First-principles data

Calculations on the removal of one surface atom as SnF4(g) on rutile SnO2(110) fluorinated to 4.7 terminal and 4.7 bridging F/nm² and then modified by replacing 1.6 O/nm² at 2 F per O removed (1.29 nm² cell) with r2SCAN+rVV10 (remark: not checked against measurements; a rebuilt layer, which a real surface needn't reach; an upper bound; sensitive to the slab's thickness) yield an energy cost of removal at the easiest site found, with any ligands abstracted from the surface of 3.55 eV.